Computed values

Calculations on an ordered alloy formed by replacing 1 out of every 16 Ru atoms with Re in Ru (space group P63/mmc, #194) (P-6m2 Ru15Re cell, zero net charge, [0001] tensile loading, transverse and shear stresses relaxed) with r2SCAN meta-GGA (remark: not checked against measurements; earlier instabilities weren't tested; the pure host has one before its peak; too small to tell from the k-mesh's error) yield a relative change in theoretical tensile strength σ_th vs. the pure host of -0.5 %. With RPBE, we obtain for an ordered alloy with V on 1 of 8 Ti sites in TiN (space group Fm-3m) (neutral Ti7VN8 cell of symmetry Fm-3m, in tension along [100], other stresses relaxed) (remark: not checked against measurements; earlier instabilities weren't tested; the pure host has one before its peak; too small to tell from the k-mesh's error) a relative change in theoretical tensile strength σ_th vs. the pure host of -0.4 %.